With r2SCAN meta-GGA, we obtain for D03 Fe3Co (space group Fm-3m) (at 300 K) a cubic anharmonicity of the forces at classical thermal amplitudes as a percentage of the harmonic term of 11, a percentage share of four-phonon interactions in the scattering of heat-conducting phonons of 17 and a percentage of lattice thermal conductivity from wave-like tunnelling of 1.

With r2SCAN meta-GGA, we obtain for Cu3S4Sb (space group No. 31) (calculated at 300 K) a cubic anharmonicity of the forces at classical thermal amplitudes as a percentage of the harmonic term of 25, a percentage share of four-phonon interactions in the scattering of heat-conducting phonons of 17 and a percentage of lattice thermal conductivity from wave-like tunnelling of 4.